Calculated properties

Crystal, Method, Result
"F jump along Si(0)-Si(II)-O in model B of the Si(111)–SiO2 interface with a net charge of -1 (entry no. 45, Si-Si distance 2.32 Å, Si-O-Si angle 139°)", HSE06, total-energy change for the migration step -1.63 eV
"B_Si in the film at the a-Ti0.50Si0.50/Si interface (sample 7, site 11, neighbors: 7 Ti, 2 Si)", HSE06 + spin-orbit coupling, ΔE_seg (bulk reference) -0.6 eV; change in electron Schottky barrier height -0.003 eV
O adsorbed on monolayer Mo on W(110) after exposure to 300 L of O2 at 600 K, the mean of r²SCAN and BEEF-vdW, differential O adsorption energy at the final coverage -3.26 eV; average adsorption energy per O atom -3.82 eV
(10-12) ruthenium grain boundary, "LDA (VASP, on a learned potential's structure, mesh ang: 45)", γGB 1.08 J m-2
Rh Σ7(123) GB with interstitial O at site 2, "r²SCAN (our DFT code, on a learned potential's structure, coarse mesh)", segregation energy per defect -0.84 eV
(10-11) grain boundary in Ru with O at interstitial sites 1 and 2, "HSE06 (our DFT code, on a learned potential's structure, coarse mesh)", segregation energy per defect -1.80 eV; γGB -3.81 J m-2
"Si migration along the Si⁰–Si³⁺–O path at the Si(110)/SiO2 interface under -3.0% strain (model G, entry 7, Si–Si distance 2.42 Å, Si–O–Si angle 128°)", "r²SCAN (VASP, relaxed, force limit: 0.12)", E_mig 1.55 eV
Σ17(530) Cu GB (variant 2) with O_i in void 1, "r²SCAN (CP2K, on a learned potential's structure, mesh ang: 28, transmission mesh ang: 130)", RA 0.503 fΩ m²
"Sb substituting for Si in atomic layer 1 of the interface between amorphous Ti0.50Si0.50 and Si (site 2, coordinated by 2 Ti and 2 Si, sample 10)", HSE06 + spin-orbit coupling, ΔE_seg (bulk reference) -1.40 eV; change in electron Schottky barrier height -0.114 eV
Σ11(113) grain boundary in Ir with substitutional P at the loose site, "r²SCAN (VASP, on a learned potential's structure, coarse mesh)", segregation energy per defect -1.66 eV; γGB -1.53 J m-2
"oxygen diffusing via Si⁰–Si³⁺–O at the SiO2/Si(111) interface (model E, entry 33, Si–Si bond length 2.43 Å, Si–O–Si bond angle 131°)", "r²SCAN (CP2K, relaxed, arrangements: 3, force limit: 0.015)", energy of formation relative to the atom in the silicon crystal -1.97 eV
oxygen chemisorbed on a one-atom-thick copper overlayer on rhodium on the (0001) face of ruthenium at +3 percent strain, HSE06 (VASP), adsorption energy E_ads of the O added between 1/2 and 1 ML 0.8 eV